{"formula": "monoclinic ordered Mg₀.₅Zn₀.₅Se₀.₇₅Te₀.₂₅(010) surface", "sg": "Cm", "case": "10.4 Å film", "xc": "MS1", "remark": "doubtful: it includes the strain energy of another functional's geometry", "specific surface energy [J m-2]": 0.4}
{"formula": "cubic SiN₂(110) surface", "sg": "Pa-3", "case": "9.4 Å film", "xc": "DFT (LDA)", "remark": "doubtful: it includes the strain energy of another functional's geometry", "specific surface energy [J m-2]": 4.9}
{"formula": "tetragonal CaGa₃Al(100) surface", "sg": "I4mm", "case": "10.8 Å film", "xc": "r2SCAN+SOC", "remark": "doubtful: it includes the strain energy of another functional's geometry", "specific surface energy [J m-2]": 0.7}
{"formula": "rhombohedral NiCuF₆(11-20) surface", "sg": "R-3", "case": "7.3 Å film", "xc": "PET-OMat-S (machine-learned potential)", "specific surface energy [J m-2]": 0.5}
{"formula": "cubic CdO(001) surface", "sg": "Pm-3n", "case": "11.4 Å film", "xc": "MACE-MPA-0 (machine-learned potential)", "specific surface energy [J m-2]": 0.7, "experimental value": "CdO (Fm-3m): mean surface energy = 0.5 J/m² (rough surface enthalpy from heat of dissolution of powder, heat of solution calorimetry)"}
{"formula": "tetragonal K₂MnI₅(100) surface", "sg": "I4mm", "case": "4.2 Å film", "xc": "TM", "remark": "doubtful: it includes the strain energy of another functional's geometry", "specific surface energy [J m-2]": 0.1}
{"formula": "monoclinic BaScAuSe₃(010) surface", "sg": "P2₁/m", "case": "10.2 Å film", "xc": "DFT-HSE06", "specific surface energy [J m-2]": 0.4}
{"formula": "orthorhombic Pt₄Pd₃(010) surface", "sg": "Immm", "case": "7.8 Å film", "xc": "MACE-MPA-0 (machine-learned potential)", "specific surface energy [J m-2]": 1.8}
{"formula": "tetragonal ScTiTaO₆(100) surface", "sg": "P4₂nm", "case": "4.7 Å film", "xc": "GAM", "remark": "doubtful: it includes the strain energy of another functional's geometry", "specific surface energy [J m-2]": 0.7}
{"formula": "SrPdSb", "sg": "P63/mmc", "case": "(11-20) surface, 11.2 Å film", "xc": "BEEF-vdW", "remark": "doubtful: it includes the strain energy of another functional's geometry", "specific surface energy [J m-2]": 0.8}
{"formula": "rhombohedral Y₅N(11-20) surface", "sg": "R-3m", "case": "5.2 Å film", "xc": "DFT-r2SCAN", "specific surface energy [J m-2]": 1.2}
{"formula": "tetragonal ZrCoPt₂(100) surface", "sg": "I4/mmm", "case": "5.8 Å film", "xc": "AM05", "remark": "doubtful: it includes the strain energy of another functional's geometry", "specific surface energy [J m-2]": 2.8}
{"formula": "tetragonal Ta₂AlO₆(100) surface", "sg": "P4₂/mnm", "case": "9.3 Å film", "xc": "MACE-MPA-0 (machine-learned potential)", "specific surface energy [J m-2]": 1.0}
{"formula": "Mg3Y3Au2Cu", "sg": "P-62m", "case": "(10-10) surface, 13.0 Å film", "xc": "DFT-HSE06", "remark": "doubtful: it includes the strain energy of another functional's geometry", "specific surface energy [J m-2]": 1.3}
{"formula": "Pb3CdS2Se2", "sg": "R-3m", "case": "(10-10) surface, 3.6 Å film", "xc": "N12", "remark": "doubtful: it includes the strain energy of another functional's geometry", "specific surface energy [J m-2]": 0.3}
{"formula": "tetragonal Sr₄AuGa(110) surface", "sg": "P4/mmm", "case": "10.9 Å film", "xc": "DFT-r2SCAN", "remark": "doubtful: it includes the strain energy of another functional's geometry", "specific surface energy [J m-2]": 0.5}